DFT results

Calculations on Al(N(CH3)2)I2 adsorbed on Al-terminated D023-ZrAl3(110) with optB88-vdW//rev-vdW-DF2 (remark: the same calculation in rev-vdW-DF2 missed its lab check on binding energies; some starts fell apart, so it may be short-lived) yield a harmonic free energy of adsorption at 10 Pa (200 °C) of -1.32 eV, a harmonic free energy of adsorption at 10 Pa (300 °C) of -1.02 eV and a harmonic free energy of adsorption at 10 Pa (400 °C) of -0.73 eV. With RPBE//rev-vdW-DF2, we obtain for adsorbed TiF$_3$ on Si/Ti-terminated Ti$_5$Si$_3$(0001) (remark: the same calculation in rev-vdW-DF2 missed its lab check on binding energies; the program warned about an electronic state) a harmonic free energy of adsorption at 10 Pa (200 °C) of -1.03 eV, a harmonic free energy of adsorption at 10 Pa (300 °C) of -0.75 eV and a harmonic free energy of adsorption at 10 Pa (400 °C) of -0.47 eV.